Calculated properties

Compound  Space group  Method  Sizes of spin moments (with spin-orbit coupling, Mn) [μB]
monoclinic MnIn₂I₄  P2₁/m, #11  r²SCAN+U+rVV10  4.49